{"formula": "As1 Ca2 Mg1 P1", "sg": "Cmc21, No. 36", "case": "(110)-oriented surface, film 12.2 angstroms in thickness", "xc": "GGA-PBEsol", "CBM depth below vacuum [eV]": 2.27}
{"formula": "β-cristobalite-type germanium dioxide", "sg": "I-42d, No. 122", "case": "(110)-oriented surface, film 7.2 angstroms in thickness", "xc": "PBE0@PBE", "CBM depth below vacuum [eV]": 4.85}
{"formula": "Au1 P1 Sr1", "sg": "P63/mmc, No. 194", "case": "(11-20)-oriented surface, film 8.6 angstroms in thickness", "xc": "GGA-PBEsol", "CBM depth below vacuum [eV]": 3.16}
{"formula": "Ir1 Na1 S2", "sg": "P-3m1, No. 164", "case": "(11-20)-oriented surface, film 9.1 angstroms in thickness", "xc": "HISS", "CBM depth below vacuum [eV]": 3.73}
{"formula": "As3 Ga4 In1 N2", "sg": "R3m, No. 160", "case": "(11-20)-oriented surface, film 7.4 angstroms in thickness", "xc": "N12", "CBM depth below vacuum [eV]": 3.61}
{"formula": "BaCrO4 (barium chromate)", "sg": "Cmcm, No. 63", "case": "(001)-oriented surface, film 7.9 angstroms in thickness", "xc": "GGA-PBEsol", "CBM depth below vacuum [eV]": 4.25}
{"formula": "Cd2 Se1 Te1", "sg": "P4/nmm, No. 129", "case": "(100)-oriented surface, film 4.2 angstroms in thickness", "xc": "SCAN+rVV10", "CBM depth below vacuum [eV]": 4.08}
{"formula": "trirutile zinc tantalate", "case": "(100)-oriented surface, film 7.1 angstroms in thickness", "xc": "GGA-PBEsol", "CBM depth below vacuum [eV]": 4.37}
{"formula": "O4 Sn1 Zr1", "sg": "I-4m2, No. 119", "case": "(100)-oriented surface, film 7.9 angstroms in thickness", "xc": "HSE06", "CBM depth below vacuum [eV]": 3.52}
{"formula": "C1 Li1 N1 S1", "sg": "Pnma, No. 62", "case": "(010)-oriented surface, film 7.3 angstroms in thickness", "xc": "vdW-DF3-opt2", "remark": "doubtful: the cells may differ in a second way, such as a distortion that only some of them made, so their differences needn't come from the stated change", "CBM depth below vacuum [eV]": 2.30}
{"formula": "Ge1 O4 Ti1", "sg": "C2/m, No. 12", "case": "(100)-oriented surface, film 9.3 angstroms in thickness", "xc": "r²SCAN", "CBM depth below vacuum [eV]": 4.06}
{"formula": "Ge2SSe", "sg": "Pmc21", "case": "sheet, 2 layers", "xc": "HSE06@PBE", "remark": "doubtful", "CBM depth below vacuum [eV]": 3.33}
{"formula": "Cd1 Mg2 S2 Se1", "sg": "Cmc21, No. 36", "case": "(010)-oriented surface, film 7.1 angstroms in thickness", "xc": "r²SCAN", "CBM depth below vacuum [eV]": 3.42}
{"formula": "O6 Sn1 Ta2", "sg": "C2/m, No. 12", "case": "(110)-oriented surface, film 14.1 angstroms in thickness", "xc": "HISS+SOC", "CBM depth below vacuum [eV]": 2.37}
{"formula": "SrV2O6 (strontium metavanadate)", "sg": "C2/c, No. 15", "case": "(001)-oriented surface, film 11.2 angstroms in thickness", "xc": "HSE06", "CBM depth below vacuum [eV]": 3.43}
{"formula": "C1 N2 O2 Y2", "sg": "P-3m1, No. 164", "case": "(11-20)-oriented surface, film 5.5 angstroms in thickness", "xc": "HSE06", "CBM depth below vacuum [eV]": 1.35}
{"formula": "Ba2 Li3 N4 Ta1", "sg": "C2/c, No. 15", "case": "(001)-oriented surface, film 19.2 angstroms in thickness", "xc": "HSE06", "CBM depth below vacuum [eV]": 1.09}
{"formula": "CsSnF3 (cesium tin fluoride)", "sg": "Pnma, No. 62", "case": "(010)-oriented surface, film 9.0 angstroms in thickness", "xc": "LDA", "CBM depth below vacuum [eV]": 1.68}
{"formula": "S1 Sn1 Te1", "sg": "Imma, No. 74", "case": "(110)-oriented surface, film 8.3 angstroms in thickness", "xc": "r²SCAN", "remark": "doubtful: this method may have relaxed the cell to another structure than the given one", "CBM depth below vacuum [eV]": 5.05}
{"formula": "AuAsO4", "sg": "I-4", "case": "(100) surface, 6.0 Å film", "xc": "HSE06", "CBM depth below vacuum [eV]": 5.50}
{"formula": "B1 Ga2 P3", "sg": "Cm, No. 8", "case": "(010)-oriented surface, film 16.3 angstroms in thickness", "xc": "HSE06", "CBM depth below vacuum [eV]": 4.72}
{"formula": "Ga1 In5 Se5 Te1", "case": "Te_Se⁰ center (site 2 of 5) in a sheet, 36-atom supercell", "xc": "r²SCAN", "CBM depth below vacuum [eV]": 4.10}
{"formula": "Mg1 Se2 Te1 Zn2", "sg": "Cm, No. 8", "case": "(010)-oriented surface, film 4.2 angstroms in thickness", "xc": "GGA-PBEsol", "CBM depth below vacuum [eV]": 3.22}
{"formula": "Ag1 F1 O1", "case": "film with its surfaces parallel to the (010) planes, about 10 Å thick, orientation given in the ordered crystal's axes, with gold in place of the outermost silver", "xc": "GGA-PBEsol", "CBM depth below vacuum [eV]": 5.86}
{"formula": "β-NaFeO2-type cadmium germanium nitride", "case": "(010)-oriented surface, film 6.9 angstroms in thickness", "xc": "HSEsol+SOC", "CBM depth below vacuum [eV]": 4.23}
{"formula": "CoCl3 (cobalt(III) chloride)", "case": "2D form", "xc": "r²SCAN", "CBM depth below vacuum [eV]": 5.38}
{"formula": "B1 sodium hydride", "case": "(001)-oriented surface, film 7.2 angstroms in thickness", "xc": "HSE06@PBE", "CBM depth below vacuum [eV]": 0.81}
{"formula": "Mg1 O4 Zn3", "sg": "Cmcm, No. 63", "case": "(010)-oriented surface, film 7.8 angstroms in thickness", "xc": "GGA-PBEsol", "CBM depth below vacuum [eV]": 4.45}
{"formula": "In2F3", "sg": "C2/m", "case": "(010) surface, 6.5 Å film", "xc": "EV93", "CBM depth below vacuum [eV]": 3.38}
{"formula": "Co1 H6 Li1 Na2", "sg": "P-3m1, No. 164", "case": "(11-20)-oriented surface, film 5.0 angstroms in thickness", "xc": "HSE06", "CBM depth below vacuum [eV]": 1.50}
{"formula": "Ga2 S1 Se1", "sg": "R3m, No. 160", "case": "2D form, 2L", "xc": "HSE06@PBE", "remark": "doubtful", "CBM depth below vacuum [eV]": 3.33}
{"formula": "Cd2 In2 O5", "sg": "R3m, No. 160", "case": "(11-20)-oriented surface, film 3.5 angstroms in thickness", "xc": "HSEsol+SOC", "CBM depth below vacuum [eV]": 4.43}